{"formula": "TiNb2N3", "sg": "Cm", "xc": "PBEsol", "room-temperature resistivity [μΩ·cm]": 27.8}
{"formula": "WFe3Si2", "sg": "P4/mmm, #123", "xc": "r2SCAN", "lattice parameter a [Å]": 2.717, "cell parameter along the c axis [Å]": 8.974, "mass per unit volume [g/cm3]": 10.21, "⟨d_NN⟩ [Å]": 2.383, "shortest Fe–X distance (X in the first shell) [Å]": 2.326, "longest Fe–X distance (X = first-shell neighbor) [Å]": 2.717}